Calculated properties

| formula | case | functional | remark | gas-phase electronic energy term in the Gibbs free energy barrier ΔG‡ at 25 °C [kJ mol⁻¹] | continuum solvation contribution to the Gibbs energy of activation at 25 °C [kJ mol⁻¹] | zero-point vibrational energy (ZPVE) contribution to the Gibbs energy of activation at 25 °C [kJ mol⁻¹] | thermal enthalpy part of the Gibbs energy barrier at 25 °C [kJ mol⁻¹] | -TΔS term in the Gibbs free energy barrier at 25 °C [kJ mol⁻¹] |
|---|---|---|---|---|---|---|---|---|
| aqueous-phase Si–Br bond breaking induced by the OH⁻ ion in SiH₂(SiH₃)–Br (model cluster for halogen-etched silicon) | explicit solvation by 3 extra waters, 1 molar etchant, direct channel, not via an adduct | ωB97M-V/SMD//B3LYP-D4 | this method missed its lab check; rough, as its top isn't a saddle | -51.4 | 29.3 | 5.3 | 1.1 | 46.8 |